Calculated properties

## Cd2SnS3 (Immm)
DFT-LDA results
electronic density of states near the Fermi level (within about 0.4 eV): 0.134 states/eV per atom

## TiRh2Si (Fmmm)
WC results
electronic density of states near the Fermi level (within about 0.4 eV): 0.556 states/eV per atom

## Fe6In5Pb (Immm)
SOGGA11 results
electronic density of states near the Fermi level (within about 0.4 eV): 0.771 states/eV per atom
spin polarization near E_F: -40.92 %
maximum local spin moment: 2.046 Bohr magnetons
ΔE_mix vs. P6/mmm FeIn and P6/mmm FePb: -26.06 meV per atom

## Cu6Ag2Ge (Imm2)
DFT (PBEsol) results
electronic density of states near the Fermi level (within about 0.4 eV): 0.298 states/eV per atom
G_VRH: 34.82 GPa
Hill-averaged Young's modulus: 96.58 GPa
maximum zone-centre vibrational frequency of the computational cell: 213.3 cm⁻¹
ΔE_mix vs. I4/mmm Cu8Ge and I4/mmm Ag8Ge: 70.92 meV per atom
ν_H: 0.387

## W2V2Ge3Si5 (P4mm)
r2SCAN+rVV10 results
electronic density of states near the Fermi level (within about 0.4 eV): 0.305 states/eV per atom

## ZrPd6Pt2 (Immm)
AM05 results
electronic density of states near the Fermi level (within about 0.4 eV): 0.902 states/eV per atom

## CGe13 (I-4m2)
DFT-LDA results
electronic density of states near the Fermi level (within about 0.4 eV): 0.085 states/eV per atom

## LaLuAg2Cu2Zn6 (Imm2), ε_biax = +1.6% in the (010) plane
HSEsol results
electronic density of states near the Fermi level (within about 0.4 eV): 0.406 states/eV per atom
total energy per atom referenced to zero strain: 4.178 meV per atom
⟨σ_∥⟩ (tension positive): 2.247 GPa